Simulation summary

According to r2SCAN meta-GGA, Ag2NaO9Ta3 [P-3m1] has a calculated minimum direct energy gap of 2.734 eV. According to r²SCAN0, Pb3ZnSTe3 [R3m] has a cell volume per atom of 36 Å^3/atom. At the AM05 level, AgPtRuTi [Pmmm] shows a calculated bandgap energy of 0.0 eV. According to r²SCAN+D3(BJ), O6SrV2 [C2/m] (at 6 GPa) (remark: without LO-TO splitting) has a maximum zone-center phonon frequency (no LO-TO splitting) of 934 cm^-1. At the HSE06 hybrid DFT level, CDy2N2O2 [P-3m1] (on the lattice of La2CN2O2) shows a calculated bandgap energy of 0.0 eV. According to SCAN0, MoO12W3 [Pm] (+1.6% biaxial strain in the (001) plane, other dimensions held) has a calculated bandgap energy of 3.3 eV. At the r²SCAN-L level, NaIH6 [R-3m] shows a hole effective mass (harmonic mean over directions) of 0.555 m0. According to HISS, AlIrNbTi [F-43m] (remark: not the ground state) has a bulk elastic modulus of 206 GPa. At the DFT (PBEsol) level, Fe2MnRh [I4/mmm] (remark: doubtful) shows a density ρ of 9.447 g/cm³, an average nearest-neighbor distance of 2.540 Å, a cell parameter a of 3.592 Å, a c-axis lattice parameter of 7.343 Å and a mean distance d_avg of the 12 nearest atoms from the Mn site of 2.559 Å. According to HISS, MgSnHg2S4 [I-42m] has a calculated minimum direct energy gap of 2.441 eV and a hole effective mass (harmonic mean over directions) of 0.690 m0. According to HSE06 hybrid DFT, CsRbSe [F-43m] (on the lattice of CsRbTe) has a calculated bandgap energy of 2.3 eV. At the r2SCAN meta-GGA level, GaBAsSb [Cc] shows a hole effective mass (harmonic mean over directions) of 0.144 m0. At the r2SCAN meta-GGA level, CoGaGe [F-43m] shows a formation enthalpy of -0.1 eV/atom. At the PET-OMat-S (machine-learned potential) level, Ba4Br5P [Immm] shows a θD^el of 147.6 K. According to r²SCAN+D3(BJ), I2ORu [Immm] has a lowest ω_opt(Γ) (< 0 if imaginary) of 65.37 cm^-1. According to r2SCAN meta-GGA, Se4Si3 [Pbam] (-1.6% uniaxial strain along [010]) (remark: without LO-TO splitting) has a maximum zone-center phonon frequency (no LO-TO splitting) of 385 cm^-1.